DFT results

- the reaction acac* + N2H4* → Hacac* + NH2NH* on Mo(321), Hacac: acetylacetone (enol), acac: acetylacetonate: rev-vdW-DF2 (remark: not checked against measurements) reaction energy for separately adsorbed reactants and products 0.13 eV